Simulation summary

Compound	Symmetry	System	Method	Remark	Result
SnGeSSe	Pmc2<sub>1</sub>	two-dimensional (2D) nanosheet, 2-layer slab	rev-vdW-DF2	doubtful	cleavage energy 0.52 J/m^2
TaNbC2	P-6m2	-	r2SCAN meta-GGA	doubtful: it includes the strain energy of another functional's geometry	formation energy -0.61 eV/atom
Mg<sub>2</sub>SiO<sub>4</sub>	P-3m1	N incorporated on the O sublattice (N<sub>O</sub>) (site 2 of 2), 6.25% N-doped	DFT (PBEsol)	-	cell parameter a 5.962 Å; lattice constant c 4.817 Å; mean separation between the doped site and its nearest neighbour (NN) 1.738 Å; change in average atomic volume 0.891 %
(11-20)-oriented Al<sub>2</sub>AsSb surface	R3m	6.3 Å thin film	HSE06 hybrid DFT	-	calculated band-gap energy 0.67 eV